Within TASK, orthorhombic potassium gallium telluride (KGaTe2) (#66) is found to have a hole eff. mass (directional harmonic avg.) of 1.048 m_e.

Within hybrid DFT (HSE06), Pt4Cu3Sn (I4/mmm) is found to have an E_f of -0.39 eV atom⁻¹.